Calculated properties

- trigonal GeSn2 [P3m1], +4.5% uniaxial deformation along [0001]: revTPSS calculated energy band gap 0.00 eV
- orthorhombic Nb8Tl [Fmmm]: LDA (VWN) DOS within ~0.2 eV of E_F 0.982 states/eV per atom
- Cs2K2OI2 [I4/mmm]: MS-B86bl calculated minimum direct band gap 1.980 eV
- orthorhombic Cs3RbCl4 [Cmmm]: r2SCAN wavenumber of the lowest-lying optical phonon at the Brillouin zone centre (negative if imaginary) 29.87 cm⁻¹, mean clamped-ion dielectric constant 2.306, static refractive index n(0) averaged over directions 1.518
- rhombohedral KBrCl2 [R-3m]: LDA ΔE_f -1.29 eV atom⁻¹
- cubic ScRhCuSi [F-43m]: PET-OMAD-S (machine-learned potential) atomic volume 14.0 Å³/atom
- rhombohedral NiY2SiO6 [R-3]: PBEsol ΔE_f -2.80 eV atom⁻¹
- trigonal AgIn2GaF6 [P-3m1]: PBEsol single-crystal elastic constant C33 59.11 GPa, single-crystal elastic constant C44 1.68 GPa, polycrystalline Poisson's ratio ν (Hill average) 0.215
- tetragonal ScZrGa [P4/nmm]: r2SCAN atomic volume 20.6 Å³/atom
- Zn4SSe2Te [Pmm2]: PBEsol Voigt–Reuss–Hill shear modulus 28.77 GPa, E_VRH 74.92 GPa, highest Γ-point phonon frequency of the simulation cell 301.3 cm⁻¹, polycrystalline Poisson's ratio ν (Hill average) 0.302, polycrystalline P-wave velocity 4.386 km s⁻¹, transverse wave speed c_T in a polycrystalline solid 2.335 km s⁻¹
- tetragonal V3W2Al [P4/mmm]: PBEsol bulk resistivity at room temperature 32.7 μΩ cm
- tetragonal Nb3Cu2 [I4/mmm]: HSE06 DOS within ~0.4 eV of E_F 0.440 states/eV per atom
- monoclinic Sr4CdHgAs4 [Cm], (001) plane strained biaxially by +0.5%: PBEsol calculated energy band gap 0.26 eV
- Co2MnSb [Fm-3m], on the lattice of Co2MnGa: HSE06 (remark: without LO-TO splitting) highest Γ-point phonon frequency 230 cm⁻¹
- LaCu4Zn2 [I4/mmm]: r2SCAN+rVV10 DOS within ~0.2 eV of E_F 0.398 states/eV per atom
- LiNiTe2 [R-3m]: SevenNet-l3i5 (machine-learned potential) single-crystal elastic constant C44 14.38 GPa, polycrystalline Poisson's ratio ν (Hill average) 0.344, polycrystalline P-wave velocity 3.102 km s⁻¹, transverse wave speed c_T in a polycrystalline solid 1.512 km s⁻¹, Debye temperature Θ_D from the average sound velocity 180.4 K